When an O atom (bonded to C, and to Ti of the surface) of intact adsorbed acetic acid on fluorinated anatase TiO2(101), with 5.2 terminal F and 5.2 bridging F per nm² (coverage 0.86 per nm²) is calculated with PBEsol ΔSCF on r2SCAN+rVV10 geometries (remark: its lab check passed, but had no case like this), the core-level O 1s binding energy (from the vacuum level of the adsorbate-free surface, calibrated to one measured line) is 538.98 eV and the core-level O 1s binding-energy shift (relative to the substrate's own line) is 1.73 eV.

We ran HSE06 ΔSCF on r2SCAN+rVV10 geometries on a surface O atom (bonded to 2 Hf, and to Hf of the adsorbate; 1.0 Å below the adsorbate-free surface's top heavy atom) beside reacted Hf(NMe2)4 (split into C6H19HfN3 (with H from the slab, on Hf and O) and C2H7N (with H from the slab, with no bond to the surface)) on hydroxylated monoclinic HfO2(-111), with 2.3 terminal OH, 2.3 bridging OH and 2.3 H2O per nm² (coverage 0.76 per nm²) (remark: its lab check passed, but had no case like this; other products may be lower) and found that its core-level O 1s binding energy (from the vacuum level of the adsorbate-free surface, calibrated to one measured line) is 534.64 eV and its core-level O 1s binding-energy shift (relative to the substrate's own line) is -0.09 eV.